Simulation summary

Sc2Au3In in P-3m1, neutral Sc-on-In antisite, 36-atom cell, from the pure elements by vdW-DF3-opt2 (remark: doubtful: it includes the strain energy of another functional's geometry) => formation enthalpy -0.74 eV